DFT results

Formula & Symmetry & Case & Functional & Substitution energy [eV] \\
\hline
Mg5Sc3 & Cmmm & Zr substituting for Sc (14-fold site), 1 in 12 & r2SCAN & 0.33 \\
NiAs-type AlP & - & Mg-on-Al substitution (Mg_Al), substituted fraction x = 1/18 & PBEsol & 0.24 \\